When AmOCl in P4/nmm (+1.5% uniaxial strain along [110]) is calculated with HSE06, the magnetic moment is 2.00 μB per atom.
When NiAu2 in C2/m, #12 is calculated with HSE06, the magnetic moment is 0.31 μB per atom.
We ran HSEsol on MnHg3Se4 in P-43m, #215 and found that its magnetic moment is 0.62 μB per atom.
When NpNi2 in R-3m, #166 (+1.5% uniaxial strain along [0001]) is calculated with HSE06, the magnetic moment is 0.00 μB per atom. In the lab, unstrained NpNi2 (Laves phase, Fd-3m) shows a saturation moment per atom of 0.367 μB (polycrystal, 5 K, extrapolated to saturation).